Calculated properties

formula  symmetry  functional  result
orthorhombic HfNiCsS3  #63  r²SCAN  unsigned quadrupole coupling constant (QCC) of Ni 48.9 MHz; max. NQR freq. (Ni) 24.6 MHz; zz component of the Hf electric-field-gradient tensor in its principal axis system 5.28 ×10²¹ V/m²; Hf quadrupolar asymmetry parameter ηQ 0.31; unsigned quadrupole coupling constant (QCC) of Hf 430 MHz; max. NQR freq. (Hf) 91.3 MHz
orthorhombic AlTiHf2  #51  r²SCAN  unsigned quadrupole coupling constant (QCC) of Al 6.80 MHz; max. NQR freq. (Al) 1.98 MHz